DFT results

| compound | symmetry | method | remark | mixing enthalpy with respect to P-62m Zr3Ti3Ge2P and P-62m Zr3Hf3Ge2P [meV atom⁻¹] |
|---|---|---|---|---|
| Zr3Hf2TiGe2P | Amm2 | LDA | doubtful: it includes the strain energy of another functional's geometry | 6.551 |